WCl₅ on defective single-layer MoS₂ (unsupported), with 1 in 16 S sites of the top S layer vacant, molecular adsorption, coverage 0.72 nm⁻²
functional: r²SCAN+rVV10
remark: at best metastable, as a reacted form is lower in r2SCAN+rVV10
E_def,surf: 0.02 eV
distortion energy of the adsorbate, E_dist,ads: 0.24 eV
interaction energy between the distorted adsorbate and distorted surface: -0.84 eV
change in nonlocal dispersion energy on adsorption: -0.52 eV
ΔZPVE upon adsorption: 0.02 eV
highest-frequency harmonic mode of the adsorbate: 410 cm-1

O₃ over fluorinated rutile GeO₂(110) bearing F at 5.6 nm⁻² in terminal and 5.6 nm⁻² in bridging sites, molecular adsorption, coverage 0.93 nm⁻²
functional: r²SCAN+rVV10
E_def,surf: 0.00 eV
distortion energy of the adsorbate, E_dist,ads: 0.00 eV
interaction energy between the distorted adsorbate and distorted surface: -0.28 eV
change in nonlocal dispersion energy on adsorption: -0.14 eV
ΔZPVE upon adsorption: 0.03 eV
highest-frequency harmonic mode of the adsorbate: 1241 cm-1

SiH₂Cl₂ adsorbed on fluorinated α-Al₂O₃(11̄02) with 8.2 terminal F and 8.2 bridging F per nm², molecular adsorption, coverage 0.82 nm⁻²
functional: r²SCAN+rVV10
remark: the surface is metastable, as it has a lower form
E_def,surf: 0.01 eV
distortion energy of the adsorbate, E_dist,ads: 0.00 eV
interaction energy between the distorted adsorbate and distorted surface: -0.33 eV
change in nonlocal dispersion energy on adsorption: -0.23 eV
ΔZPVE upon adsorption: 0.02 eV
highest-frequency harmonic mode of the adsorbate: 2283 cm-1

NO on the fluorinated β-Ga₂O₃(010) surface carrying 2.9 terminal and 8.7 bridging F atoms per nm², molecular adsorption, coverage 0.73 nm⁻²
functional: r²SCAN+rVV10
remark: the surface is metastable, as it has a lower form
E_def,surf: 0.14 eV
distortion energy of the adsorbate, E_dist,ads: 0.01 eV
interaction energy between the distorted adsorbate and distorted surface: -0.90 eV
change in nonlocal dispersion energy on adsorption: -0.13 eV
ΔZPVE upon adsorption: 0.06 eV
highest-frequency harmonic mode of the adsorbate: 1979 cm-1

SiMe3(NMe2) adsorbed on bare TiC(100), coverage 0.82 per nm², intact
functional: r²SCAN+rVV10
E_def,surf: 0.10 eV
distortion energy of the adsorbate, E_dist,ads: 0.31 eV
interaction energy between the distorted adsorbate and distorted surface: -1.50 eV
change in nonlocal dispersion energy on adsorption: -0.63 eV

thiophene adsorbed on Si(111), with one H on each top Si atom, molecular adsorption, coverage 0.87 nm⁻²
functional: r²SCAN+rVV10
E_def,surf: 0.01 eV
distortion energy of the adsorbate, E_dist,ads: 0.00 eV
interaction energy between the distorted adsorbate and distorted surface: -0.31 eV
change in nonlocal dispersion energy on adsorption: -0.22 eV

N₂ on bare tetragonal rutile TiO₂(110), molecular adsorption, coverage 0.87 nm⁻²
functional: r²SCAN+rVV10
E_def,surf: 0.03 eV
distortion energy of the adsorbate, E_dist,ads: 0.00 eV
interaction energy between the distorted adsorbate and distorted surface: -0.41 eV
change in nonlocal dispersion energy on adsorption: -0.13 eV
ΔZPVE upon adsorption: 0.04 eV
highest-frequency harmonic mode of the adsorbate: 2439 cm-1

AlEt3 adsorbed on GaN(0001), with NH2 on three in four of the top Ga atoms and NH3 on the rest, molecular adsorption, coverage 0.95 nm⁻²
functional: r²SCAN+rVV10
remark: the slab has an unscreened polarization field
E_def,surf: 0.40 eV
distortion energy of the adsorbate, E_dist,ads: 0.63 eV
interaction energy between the distorted adsorbate and distorted surface: -2.23 eV
change in nonlocal dispersion energy on adsorption: -0.52 eV

MgCp2 adsorbed on a free monolayer of h-BN, coverage 0.74 per nm², intact
functional: r²SCAN+rVV10
E_def,surf: 0.01 eV
distortion energy of the adsorbate, E_dist,ads: 0.00 eV
interaction energy between the distorted adsorbate and distorted surface: -0.45 eV
change in nonlocal dispersion energy on adsorption: -0.29 eV

BCl₃/Ge(111)-(2×2) adatom/rest-atom reconstruction (bare), molecular adsorption, coverage 0.60 nm⁻²
functional: r²SCAN+rVV10
remark: at best metastable, as a reacted form is lower in r2SCAN+rVV10
E_def,surf: 0.27 eV
distortion energy of the adsorbate, E_dist,ads: 1.32 eV
interaction energy between the distorted adsorbate and distorted surface: -2.60 eV
change in nonlocal dispersion energy on adsorption: -0.32 eV
ΔZPVE upon adsorption: 0.00 eV
highest-frequency harmonic mode of the adsorbate: 685 cm-1

SiMe3Cl adsorbed on AlN(0001), with three F for every four top Al atoms, molecular adsorption, coverage 1.00 nm⁻²
functional: r²SCAN+rVV10
remark: the slab has an unscreened polarization field; at best metastable, as a reacted form is lower in r2SCAN+rVV10; a bond of the surface opens
E_def,surf: 1.59 eV
distortion energy of the adsorbate, E_dist,ads: 0.61 eV
interaction energy between the distorted adsorbate and distorted surface: -4.06 eV
change in nonlocal dispersion energy on adsorption: -0.52 eV

CF2 adsorbed on diamond(111), with one H on each top C atom, coverage 1.14 per nm², intact
functional: r²SCAN+rVV10
E_def,surf: 0.00 eV
distortion energy of the adsorbate, E_dist,ads: 0.00 eV
interaction energy between the distorted adsorbate and distorted surface: -0.17 eV
change in nonlocal dispersion energy on adsorption: -0.12 eV
ΔZPVE upon adsorption: 0.01 eV
highest-frequency harmonic mode of the adsorbate: 1186 cm-1

CH₄/Au(111), clean surface, molecular adsorption, coverage 0.86 nm⁻²
functional: r²SCAN+rVV10
remark: the real surface's reconstruction is left out
E_def,surf: 0.00 eV
distortion energy of the adsorbate, E_dist,ads: 0.00 eV
interaction energy between the distorted adsorbate and distorted surface: -0.18 eV
change in nonlocal dispersion energy on adsorption: -0.13 eV
ΔZPVE upon adsorption: 0.01 eV
highest-frequency harmonic mode of the adsorbate: 3136 cm-1

ClF3 adsorbed on bare hexagonal La2O3(0001), coverage 0.83 per nm², intact
functional: r²SCAN+rVV10
remark: at best metastable, as a reacted form is lower in r2SCAN+rVV10
E_def,surf: 0.57 eV
distortion energy of the adsorbate, E_dist,ads: 0.78 eV
interaction energy between the distorted adsorbate and distorted surface: -3.33 eV
change in nonlocal dispersion energy on adsorption: -0.24 eV
ΔZPVE upon adsorption: 0.01 eV
highest-frequency harmonic mode of the adsorbate: 561 cm-1

XeF₂ on a-HfO₂ with 6.7 F per nm², molecular adsorption, coverage 0.84 nm⁻²
functional: r²SCAN+rVV10
remark: one small patch, and a learned potential made the glass; the surface is metastable, as it has a lower form; at best metastable, as a reacted form is lower in r2SCAN+rVV10
E_def,surf: 0.18 eV
distortion energy of the adsorbate, E_dist,ads: 0.10 eV
interaction energy between the distorted adsorbate and distorted surface: -1.40 eV
change in nonlocal dispersion energy on adsorption: -0.19 eV
ΔZPVE upon adsorption: 0.03 eV
highest-frequency harmonic mode of the adsorbate: 566 cm-1

Ru(EtCp)2 adsorbed on hydroxylated wurtzite ZnO(0001), with 5.6 bridging OH per nm², molecular adsorption, coverage 0.92 nm⁻²
functional: r²SCAN+rVV10
remark: the slab has an unscreened polarization field
E_def,surf: 0.05 eV
distortion energy of the adsorbate, E_dist,ads: 0.09 eV
interaction energy between the distorted adsorbate and distorted surface: -1.27 eV
change in nonlocal dispersion energy on adsorption: -0.76 eV

TMGa on the bare IrO₂(110) surface, molecular adsorption, coverage 0.83 nm⁻²
functional: r²SCAN+rVV10
remark: distant slab atoms move, so it may depend on the cell's size; the thin slab distorts; at best metastable, as a reacted form is lower in r2SCAN+rVV10
E_def,surf: 0.20 eV
distortion energy of the adsorbate, E_dist,ads: 0.55 eV
interaction energy between the distorted adsorbate and distorted surface: -2.94 eV
change in nonlocal dispersion energy on adsorption: -0.50 eV

RuCp2 adsorbed on TiN(111), with a full layer of F in the places of the next N, coverage 1.08 per nm², intact
functional: r²SCAN+rVV10
remark: an idealized termination
E_def,surf: 0.00 eV
distortion energy of the adsorbate, E_dist,ads: 0.00 eV
interaction energy between the distorted adsorbate and distorted surface: -0.45 eV
change in nonlocal dispersion energy on adsorption: -0.42 eV

Hf(NMe2)4 adsorbed on bare β-Si3N4(10-10), molecular adsorption, coverage 0.76 nm⁻²
functional: r²SCAN+rVV10
remark: at best metastable, as a reacted form is lower in r2SCAN+rVV10; a bond of the surface opens
E_def,surf: 1.56 eV
distortion energy of the adsorbate, E_dist,ads: 1.75 eV
interaction energy between the distorted adsorbate and distorted surface: -8.29 eV
change in nonlocal dispersion energy on adsorption: -0.94 eV

CO on the fluorinated (111) surface of bixbyite Y₂O₃ carrying 9.3 F atoms per nm², molecular adsorption, coverage 0.52 nm⁻²
functional: r²SCAN+rVV10
remark: one of several forms of this termination
E_def,surf: 0.02 eV
distortion energy of the adsorbate, E_dist,ads: 0.00 eV
interaction energy between the distorted adsorbate and distorted surface: -0.41 eV
change in nonlocal dispersion energy on adsorption: -0.09 eV
ΔZPVE upon adsorption: 0.04 eV
highest-frequency harmonic mode of the adsorbate: 2233 cm-1

Hf(NMe2)4 adsorbed on Pt(111), with a quarter layer of O in fcc hollows (2×2), molecular adsorption, coverage 0.94 nm⁻²
functional: r²SCAN+rVV10
remark: partly dissociated, with a bond stretched by over 18%; at best metastable, as a reacted form is lower in r2SCAN+rVV10; a bond of the surface opens
E_def,surf: 2.82 eV
distortion energy of the adsorbate, E_dist,ads: 3.64 eV
interaction energy between the distorted adsorbate and distorted surface: -9.68 eV
change in nonlocal dispersion energy on adsorption: -1.34 eV

SiHCl3 adsorbed on bare MgO(100), coverage 0.71 per nm², intact
functional: r²SCAN+rVV10
remark: a bond of the surface opens
E_def,surf: 1.53 eV
distortion energy of the adsorbate, E_dist,ads: 3.53 eV
interaction energy between the distorted adsorbate and distorted surface: -6.55 eV
change in nonlocal dispersion energy on adsorption: -0.36 eV
ΔZPVE upon adsorption: 0.03 eV
highest-frequency harmonic mode of the adsorbate: 2239 cm-1

clean c-TaN(100) substrate, distorted, after SiF₂ adsorption, molecular adsorption, coverage 0.65 nm⁻²
functional: r²SCAN+rVV10
remark: the thin slab distorts; the surface is metastable, as it has a lower form; a bond of the surface opens
E_def,surf: 2.33 eV
distortion energy of the adsorbate, E_dist,ads: 0.10 eV
interaction energy between the distorted adsorbate and distorted surface: -7.47 eV
change in nonlocal dispersion energy on adsorption: -0.22 eV
ΔZPVE upon adsorption: 0.11 eV
highest-frequency harmonic mode of the adsorbate: 1058 cm-1

SiHMe3 adsorbed on hydroxylated rutile SnO2(110), with 4.7 terminal OH and 4.7 bridging OH per nm², molecular adsorption, coverage 0.78 nm⁻²
functional: r²SCAN+rVV10
remark: at best metastable, as a reacted form is lower in r2SCAN+rVV10
E_def,surf: 0.01 eV
distortion energy of the adsorbate, E_dist,ads: 0.00 eV
interaction energy between the distorted adsorbate and distorted surface: -0.43 eV
change in nonlocal dispersion energy on adsorption: -0.29 eV

HBr adsorbed on bare Ag(111), coverage 0.87 per nm², intact
functional: r²SCAN+rVV10
E_def,surf: 0.00 eV
distortion energy of the adsorbate, E_dist,ads: 0.02 eV
interaction energy between the distorted adsorbate and distorted surface: -0.32 eV
change in nonlocal dispersion energy on adsorption: -0.17 eV
ΔZPVE upon adsorption: -0.01 eV
highest-frequency harmonic mode of the adsorbate: 2143 cm-1

ethanol on the clean Ru(101̄0) surface, molecular adsorption, coverage 1.09 nm⁻²
functional: r²SCAN+rVV10
E_def,surf: 0.02 eV
distortion energy of the adsorbate, E_dist,ads: 0.08 eV
interaction energy between the distorted adsorbate and distorted surface: -1.34 eV
change in nonlocal dispersion energy on adsorption: -0.35 eV